The (100) surface of Ga2AlNAs2 (Imm2) (7.4 Å film) was studied in DFT-PBE, where its work function equals 4.62 eV.
Within DFT (LDA), Si substituting for P in InAlPSb (R3m) (1 in 7) (remark: doubtful) is found to have a substitution energy of 1.53 eV.
HfSi3O8 (C2) was studied in DFT-PBEsol, where its theoretical widest gap near the Fermi level equals 5.183 eV and its theoretical gap between filled and empty levels equals 5.183 eV.
Within DFT (LDA), a (1 0 1) slab of TiMo5 intermetallic (P4/mmm) (d_slab = 12.0 Å) (remark: doubtful: it includes the strain energy of another functional's geometry) is found to have a surface energy of 3.47 J/m2.